First-principles data

The (10-10) surface of Rb3Se2S (space group P-62m, hexagonal) was studied in DFT-r2SCAN, where its surface energy σ equals 0.32 J/m².
The (20-1) surface of NiRhB (nickel rhodium boride) (space group C2/m, monoclinic) (non-spin-polarized) was studied in DFT-r2SCAN, where its surface energy σ equals 2.09 J/m².
Within DFT-r2SCAN, the (21-31) surface of NaSr3IrO6 (sodium strontium iridium oxide) (space group R-3c, rhombohedral) is found to have a surface energy σ of 1.19 J/m².
The (001) surface of CoPSe (space group Pbca) (no spin) was studied in r2SCAN+rVV10, where its surface energy σ equals 0.94 J/m².
The (012) surface of MgSiAsP (space group I2_12_12_1, orthorhombic) was studied in DFT-r2SCAN, where its surface energy σ equals 0.82 J/m².
Within r2SCAN+rVV10, the (102) surface of MgCdSn2As4 (magnesium cadmium tin arsenide) (space group I-4, tetragonal) is found to have a surface energy σ of 0.75 J/m².
Within DFT-r2SCAN, the (01-15) surface of Fe3Co4Si (iron cobalt silicide) (space group R-3m, rhombohedral) is found to have a surface energy σ of 2.64 J/m².
Within DFT-r2SCAN, the (121) surface of Cd4MnTe5 (cadmium manganese telluride) (space group I-4, tetragonal) is found to have a surface energy σ of 0.40 J/m².
Within r2SCAN+rVV10, the (101) surface of intermetallic BaCaSn (space group Pnma, orthorhombic) is found to have a surface energy σ of 0.67 J/m².
Within r2SCAN+rVV10, the (210) surface of MgHg4Se5 (space group I-4) is found to have a surface energy σ of 0.36 J/m².
Within DFT-r2SCAN, the (211) surface of ordered Mg0.75Zn0.25Se (space group P-43m, cubic) is found to have a surface energy σ of 0.70 J/m².
Within DFT-r2SCAN, the (20-21) surface of Ti3SiC2 (titanium carbosilicide) (space group P6_3/mmc, hexagonal) is found to have a surface energy σ of 2.22 J/m².
Within r2SCAN+rVV10, the (101) surface of SrPdPtAs2 (strontium palladium platinum arsenide) (space group P2_1/c, monoclinic) is found to have a surface energy σ of 0.92 J/m².
The (0001) surface of 9R Li (space group R-3m) was studied in DFT-r2SCAN, where its surface energy σ equals 0.50 J/m².
The (001) surface of Zr6Pb2O (space group P4/mnc) was studied in DFT-r2SCAN, where its surface energy σ equals 1.35 J/m².
Within DFT-r2SCAN, the (100) surface of ordered ZnTe0.5Se0.5 (space group P-4m2, tetragonal) is found to have a surface energy σ of 0.34 J/m².
Within DFT-r2SCAN, the (210) surface of intermetallic Nd2Co2In (space group P4/mbm, tetragonal) is found to have a surface energy σ of 1.07 J/m².
Within DFT-r2SCAN, the (0001) surface of LaGdO2 (lanthanum gadolinium oxide) (space group R-3m, rhombohedral) is found to have a surface energy σ of 1.14 J/m².
Within r2SCAN+U+rVV10, the (21-30) surface of CrBr3 (chromic bromide) (space group P6_3/mcm, hexagonal) is found to have a surface energy σ of 0.13 J/m².
Within DFT-r2SCAN, the (10-2) surface of Zn3Mo2O9 (space group P21/m) is found to have a surface energy σ of 0.46 J/m².
Within r2SCAN+rVV10, the (100) surface of SnS2 (stannic sulfide) (space group Fd-3m, cubic) is found to have a surface energy σ of 0.52 J/m².
Within DFT-r2SCAN, the (2-1-12) surface of HfPrSbO6 (space group P312, trigonal) is found to have a surface energy σ of 1.18 J/m².
The (100) surface of Sc2GeS4 (space group Pnma, orthorhombic) was studied in DFT-r2SCAN, where its surface energy σ equals 0.37 J/m².
The (203) surface of intermetallic YMn2Pd9 (space group P4/mmm, tetragonal) was studied in DFT-r2SCAN, where its surface energy σ equals 1.74 J/m².